DFT results

## C6H6I2N2O (P-1)
N12 results
calculated min. direct gap: 2.145 eV

## YGeTaO6 (P312)
mBJ results
harmonic mean of the directional hole effective masses: 2.557 mₑ
median optical transition energy E_med: 10.52 eV

## Ag2SbGaTe4 (C2)
r2SCAN results
energy difference ΔE with respect to the Fmm2 ordered configuration: 14.83 meV per atom

## NbWMoSe6 (P3m1)
rVV10 results
E_f: -0.61 eV/atom

## AlIn3Sc2N6 (P3m1), +2.4% biaxial strain in the (0001) plane
PBEsol results
ΔE vs. the undeformed cell: 17.20 meV per atom
mean in-plane normal stress in the tension-positive convention: 9.980 GPa

## In2B4PSb5 (P3m1), -0.75% biaxial strain in the (0001) plane
PBEsol results
electronic density of states near the Fermi level (within about 0.4 eV): 0.332 states/eV per atom

## Ir7Nb5 (Pmm2), +2.4% biaxial strain in the (001) plane
LDA results
electronic density of states near the Fermi level (within about 0.4 eV): 0.876 states/eV per atom

## Mo3Ti4 (C2/m), -1.5% biaxial strain in the (100) plane
EAM (force field) results
ΔE vs. the undeformed cell: 7.032 meV per atom
mean in-plane normal stress in the tension-positive convention: -4.583 GPa

## PdTe2Br6 (P-1), at 2 GPa
HSE06+D3(BJ) results
calculated min. direct gap: 2.074 eV
harmonic mean of the directional hole effective masses: 0.809 mₑ

## PbZr3C (Cmcm), on the lattice of Zr3GaC
LDA results
electronic density of states near the Fermi level (within about 0.2 eV): 0.523 states/eV per atom

## ZnS (P63mc), +1% biaxial strain in the (0001) plane
r2SCAN results
length of lattice vector a: 3.848 Å
cell length c: 43.30 Å
mass per unit volume: 4.080 g/cm3
mean nearest-neighbor separation: 2.336 Å
smallest first-neighbour distance of zinc: 2.335 Å
d_max from Zn to its first coordination shell: 2.348 Å
experiment: unstrained ZnS (wurtzite, P63mc): density = 4.075 g/cm³

## NbTaV2O8 (Cmm2), no spin
LDA results
electronic density of states near the Fermi level (within about 0.4 eV): 0.638 states/eV per atom

## NbZr2Hf2S10 (P3m1), +1% biaxial strain in the (0001) plane, other dimensions held
MGGAC results
electronic density of states near the Fermi level (within about 0.4 eV): 0.184 states/eV per atom

## Pb4SSe2Te (F222)
r2SCAN results
cell volume per atom: 30.3 Å3/atom

## NaScTe2 (R-3m), on the lattice of NaLuTe2
PBEsol results
compression modulus: 27 GPa

## Zr3AlN (Cmcm), -0.8% biaxial strain in the (010) plane
r2SCAN+D3(BJ)-ATM results
electronic density of states near the Fermi level (within about 0.2 eV): 0.538 states/eV per atom

## CoNaRb2H6 (P-3m1), +3.6% shear strain between [0001] and [1-100]
PBEsol results
lowest photon energy hν with α ≥ 10 μm⁻¹: 3.803 eV
optical reflectivity at a wavelength of 589 nm: 11.01 %
n at 589 nm: 1.992
extinction coefficient at 589 nm: 0.051
n at 193 nm: 1.323
extinction coefficient at 193 nm: 0.633

## TiHfS3Se (Cm)
rev-vdW-DF2 results
min. optical phonon freq. at Γ (imag. as negative): -87.34 1/cm

## Pt5ScSb (P4/mmm)
HSE06 results
electronic density of states near the Fermi level (within about 0.2 eV): 0.088 states/eV per atom
shear modulus (VRH average): 81.23 GPa
Hill Young's modulus EH: 214.2 GPa
single-crystal elastic constant C11: 281.0 GPa
single-crystal elastic constant C12: 150.0 GPa
single-crystal elastic constant C13: 158.2 GPa

## Cu5Ni4 (I4/mmm)
HSE06 results
calculated band-gap energy: 0.00 eV

## Pb3MgS4 (R-3m)
SevenNet-l3i5 (machine-learned potential) results
E_f: -0.72 eV/atom

## BeCdSeTe (R3m)
PET-OMat-S+D3(BJ) (machine-learned potential) results
remark: without LO-TO splitting
highest-frequency Γ mode without LO–TO splitting: 459 1/cm

## GaCuNi2 (P4/mmm)
PBEsol results
min. optical phonon freq. at Γ (imag. as negative): 158.0 1/cm

## Co5Ti (F-43m), +0.75% biaxial strain in the (001) plane
EAM (force field) results
ΔE vs. the undeformed cell: 0.896 meV per atom
mean in-plane normal stress in the tension-positive convention: 1.531 GPa